DFT results

| crystal | system | theory | remark | mean bond length ⟨r⟩ of the stretching bonds [Å] | Cartesian IFC between the bonded atoms in the bond direction [eV/Å²] | fraction of the band's vibrational character from the assigned motion [%] |
|---|---|---|---|---|---|---|
| a-SiO$_{2}$ surface at a coverage of 4.1 OH/nm² | band of the Si-O stretch of O bonded to Hf and Si (mixed with the antisymmetric Hf-O stretch of O bonded to Hf and Si; the lower in wavenumber of 2 such; one mode per cell) at the reacting site after the step (O)2HfCl2* + H2O → (O)2HfCl(OH)* + HCl (earlier: HfCl4 binds at O-H and loses Cl as HCl, then the grafted group loses Cl as HCl to another O-H), 1.5 nm² surface cell | r2SCAN+rVV10 | one small patch, and a learned potential made the glass; the product may have lower forms | 1.598 | 28.1 | 53 |